Simulation summary

- MnFe2Co3 (P4/mmm, no. 123), biaxially strained by +2.4% in the (110) plane, cell otherwise fixed: HSE06 magnetic moment 2.42 μB per atom
- HfVSe2Te2 (P-6m2): HSE06 magnetic moment 0.20 μB per atom
- Na3CrMo2O6 (C2/m, no. 12): r2SCAN+SOC (remark: not the ground state) magnetic moment 0.25 μB per atom
- Nb3CrC4 (Pm-3m, no. 221), biaxial ε∥ = +2%, (001) plane: AM05 magnetic moment 0.26 μB per atom
- Fe3Ni4Ga (P4/mmm, no. 123): r2SCAN magnetic moment 1.40 μB per atom
- BaCo2Sb2 (I4/mmm, no. 139), same cell size and shape as BaRh2Sb2: r2SCAN magnetic moment 0.31 μB per atom
- CeAu2Cd (Fm-3m, no. 225): TASK magnetic moment 0.30 μB per atom
- RuPt3Ni2 (P3m1): r2SCAN magnetic moment 0.42 μB per atom
- L12 MnNi3, +1% axial strain in the [110] direction: MVS magnetic moment 1.40 μB per atom; vs expt.: unstrained MnNi3 (Cu3Au type (L1_2), Pm-3m): saturation moment per atom = 1.02 μB
- Li3CeBi2 (P-3m1, no. 164), biaxial ε∥ = -0.75%, (10-10) plane: PBEsol magnetic moment 0.17 μB per atom
- L21 Fe2MnGa (Fm-3m, no. 225): r2SCAN (remark: not the ground state) magnetic moment 1.96 μB per atom
- B2 CoSi, biaxially strained by -2.25% in the (001) plane, cell otherwise fixed: r2SCAN+SOC magnetic moment 0.41 μB per atom
- ScTiFe4 (F-43m, no. 216): AM05+SOC (remark: doubtful) magnetic moment 1.02 μB per atom
- CrMn2Ga (Fm-3m), +2.4% biaxial strain in the (001) plane, other dimensions held: BLYP magnetic moment 0.93 μB per atom
- Mn2Ge (P63/mmc, no. 194), biaxial ε∥ = +0.5%, (0001) plane: OFR2 magnetic moment 1.47 μB per atom
- NbVAu2Al2 (C2/m, no. 12): r2SCAN+D3(BJ)-ATM magnetic moment 0.31 μB per atom